Computed values

1. half-Heusler CoZrSb(110), film thickness 4.3 Å: DFT (r2SCAN) ionization energy 3.9 eV
2. BAs, V_As^0 center in a sheet, 32-site supercell: DFT-PBEsol ionization energy 5.1 eV
3. PdPtSe4(010) (P21/c), film thickness 8.9 Å: DFT-PBEsol ionization energy 4.8 eV
4. MgO(110) (F-43m), film thickness 6.4 Å: DFT-PBE ionization energy 5.5 eV; vs observed: MgO (Fm-3m): ionisation energy = 6.7 eV (MIES)
5. TiZrO4(100) (C2/m), film thickness 15.4 Å: DFT-PBE ionization energy 6.0 eV
6. cubic Na3SbSe4(001) (I-43m), film thickness 11.1 Å: DFT-PBEsol ionization energy 5.7 eV
7. GaInSb2(11-20) (P3m1), film thickness 8.9 Å: hybrid DFT (HSE06) ionization energy 5.1 eV
8. GeBiSbTe4 (R3m), sheet, number of layers: 2: r2SCAN+rVV10 (remark: doubtful) ionization energy 5.3 eV
9. MoO3-II, sheet, number of layers: 2: rev-vdW-DF2 ionization energy 8.7 eV; vs observed: MoO3 (Pnma): ionisation energy = 9.5 eV
10. TaPO5(100) (P4/nmm), film thickness 9.7 Å: DFT-PBEsol ionization energy 7.6 eV
11. Na3BiO4 (I-42m), (100) surface, 13.1 Å film: HSE06@PBE ionization energy 7.2 eV
12. AlGaP2(11-20) (P3m1), film thickness 9.6 Å: DFT (LDA) ionization energy 5.8 eV
13. AlGaO3(11-20) (R3c), film thickness 9.8 Å: HSE06@PBE ionization energy 8.4 eV
14. CdI2-type SnSe2, sheet, thickness 1 layer: DFT (LDA) ionization energy 6.1 eV
15. Mg5S3Se2 (R3m), (11-20) surface, 8.2 Å film: DFT-PBEsol ionization energy 6.3 eV
16. monoclinic HfO2(001) (P21/c), film thickness 5.2 Å: DFT-PBE (remark: doubtful: the cells may differ in a second way, such as a distortion that only some of them made, so their differences needn't come from the stated change) ionization energy 7.1 eV